Calculated properties

PBEsol on HSE06 geometries run on monoclinic hafnia, Liᵢ-Sn_Hf complex, charge 0, spin 1/2, about C1 symmetry, nucleus: Hf with 7 O at 2.03 to 2.27 Å, 3.94 Å from the atom with the most spin (remark: this charge is never the stable one) finished: spin-up minus spin-down electron count in the atom's Voronoi cell = 0.014 electrons